Simulation summary

Compound & Space group & Functional & m_e* [m0] \\
\hline
KAu2Bi & P4/nmm & r²SCAN+rVV10 & 0.16 \\